Calculated properties

Crystal & Symmetry & Case & Theory & Remark & Result \\
\hline
pristine Co(0001) & - & ordered monolayer of the thiol C12H26S (R-SH → RS* + ½ H2, R = dodecyl), 2-molecule cell, 5.44 molecules/nm² & BEEF-vdW on rev-vdW-DF2 geometries & not checked against measurements & SAM formation energy per molecule vs the unfunctionalized surface and gas-phase precursor (negative if exothermic) -1.95 eV; work function of the bare surface 5.14 eV \\
reaction Sc(N(CH3)2)3* → Sc(CH3NCH2)(N(CH3)2)2* + H* on Al/Sc-terminated Al3Sc(111) precovered with 5.4 C2H5 per nm² & - & lateral cell area: 2.03 nm² & RPBE//rev-vdW-DF2 & the barrier may be too high, as the path starts above the reactants' lowest state; the reactant is unbound in this method, so this means little & barrier height from the adsorbed reactant to the transition state 1.91 eV \\
amorphous InGaZnO4 with 6.9 OH/nm² & - & band of the skeletal bend at Si bonded to two C, N and O (mixed with the skeletal bend at N bonded to two C and Si; In-O stretch of OH bonded to Ga and In; one mode per cell) at the reacting site before the step O-H* + O-SiMe2(NMe2)* → (O)2SiMe2* + HNMe2 (earlier: SiMe2(NMe2)2 binds at O-H and loses NMe2 as HNMe2), A_cell = 1.2 nm² & DFT (PBEsol) & not checked against measurements; one small patch, and a learned potential made the glass; less sure, as it couples to atoms that were held & IIR per cell (E ⊥ surface) 3.6 km/mol \\
clean GaSb (110) facet & - & neutral O atom on Sb's site, lateral cell area of 1.58 nm² & r²SCAN+rVV10 & includes a rearrangement of the surface & average O–host bond length in the topmost atomic layer 1.97 angstrom \\
amorphous In-Ga-Zn oxide (In:Ga:Zn = 5:1:6) & - & Zn atom (neighbours O at 1.94, 1.98 and 2.03 Å; H at 1.74 Å; nearest metal Zn at 3.01 Å; 1.74 Å from the defect) at an O vacancy holding one H (charge +1; as H on metal; the missing O was bonded to 4 Zn; nearest metals Zn at 1.9 Å, Zn at 1.9 Å, Zn at 1.9 Å, Zn at 2.2 Å and Ga at 3.4 Å) & HSE06 on r²SCAN geometries & such values missed their lab check; a learned potential made the glass & electric quadrupole interaction constant C_Q(⁶⁷Zn) -13.0 MHz; quadrupole asymmetry parameter η 0.43 \\
Si(100)-(2×1), with one H on each dimer atom & - & band of the skeletal bend at C bonded to two C and O (mixed with the rock of CH3 bonded to C; antisymmetric Ir-O stretch of O bonded to C and Ir; the 2nd highest in wavenumber of 4 such; 6 modes per cell) at the reacting site after the step Si-H* + Ir(acac)3 → Si-Ir(acac)2* + Hacac, 1.2 nm² cell & DFT (PBEsol) & the product may have lower forms & intensity-weighted band center in the harmonic approximation 660 cm⁻¹ \\
first transition state in the aqueous cleavage of the Si-O bond of Si(OH)3-OH by water & - & no further explicit waters, etchant at 1 mol/L, associative path; at this point: Si-O forms & B3LYP-D4/C-PCM & - & d(Si–O) for the bond to the leaving group 1.705 angstrom; imaginary frequency (absolute value) 105 cm⁻¹; Si···O distance for the bond being formed 1.950 angstrom; forming bond–leaving group bond angle 82 ° \\
hexagonal La2O3 & P-3m1 & C on O's site, net spin 1 μB at charge -1 and 0 μB at charge -2 & HISS & such values missed their lab check & vertical PL energy, conduction band electron captured by the defect at q = -1 0.76 eV; E_opt (vertical), electron photoionization to the conduction band from charge -2 2.29 eV \\
pristine Pd(111) & - & ordered monolayer of the amine C6H7N (R-NH2 → RNH2*, R = phenyl) & rev-vdW-DF2 & this kind of calculation missed its lab check; r2SCAN+rVV10's magnetism here may be an artefact; at one density or more, not every molecule is bonded to the surface; at one density or more, without spin, though the layer may be magnetic & optimal packing density among 3.81, 4.36 and 5.09 (lowest energy per molecule) 3.81 molecules/nm² \\
pristine p(2×2)-reconstructed Ge(100) with buckled dimers & - & N atom (bonded to 2 C and Ti, and to Ge of the surface; one of 2 alike) of intact adsorbed Ti(NMe2)4, areal coverage of 0.78 per square nanometer & HSE06 ΔSCF on r²SCAN+rVV10 geometries & not checked against measurements & N 1s core-level shift with respect to N bound to 2 C and Ti in gaseous Ti(NMe2)4 0.79 eV \\
hydroxylated α-cristobalite SiO2(101) with 4.9 single silanols per nm² & - & reaction O-Co(C5H5)* + NH3 → O-Co(NH2)* + CpH (co-reactant's ligand exchange; following O-H* + CoCp2 → O-Co(C5H5)* + CpH; the grafted Co is bonded to one O and one OH of the surface), lateral cell area of 1.63 nm² & transition-state theory on ωB97M-V//r²SCAN+rVV10 & r2SCAN+rVV10 missed its lab check on barriers; a spin crossing wasn't calculated; its electronic state is in doubt; the products lie above the transition state; the reference surface isn't in its lowest form & log10 of the reaction rate per free site in s⁻¹ from the gas at 1 Torr and 300 °C -6.6; log10 of the reaction rate per free site in s⁻¹ from the gas at 1 Torr and 400 °C -5.6 \\
interstitial O defect in the near-interface region of an amorphous Al2O3/bixbyite In2O3(001) stack & - & d = 5.0 Å from interface 1 into a-Al2O3, first shell: 2 Al / 1 O (charge 0), 3 Al (charge -2) & HSE06 hybrid DFT & one site in one model; its depth differs with its charge; this method missed its lab check & thermodynamic charge transition level ε(0/-2) above the valence-band maximum of bixbyite In2O3 2.10 eV; transition level below conduction band of bixbyite In2O3 (0/-2) 0.50 eV; 0/-2 trap level above the valence band edge of amorphous Al2O3 2.07 eV; conduction band minimum of amorphous Al2O3 minus the (0/-2) charge transition level 3.37 eV \\